Computed values

Formula	System	Method	Remark	Log10 of the rate constant of crossing the barrier in s⁻¹ (from the adsorbed state, 100 °C)	Log10 of the rate constant of crossing the barrier in s⁻¹ (from the adsorbed state, 200 °C)	Log10 of the rate constant of crossing the barrier in s⁻¹ (from the adsorbed state, 300 °C)	Log10 of the rate constant of crossing the barrier in s⁻¹ (from the adsorbed state, 400 °C)
dried amorphous SiO2, with strained, exposed Si and 1.4 free OH per nm²	reaction O-H* + Si2Cl6 → O-Si(SiCl3)Cl2* + HCl (first ligand exchange; SiCl3 = trichlorosilyl), computational cell spanning 1.45 nm^2	transition-state theory on rev-vdW-DF2//r²SCAN+rVV10	r2SCAN+rVV10 missed its lab check on barriers; may bind too strongly, as part of the slab is held; one patch of a glass that a learned potential made	-0.1	2.2	3.8	4.9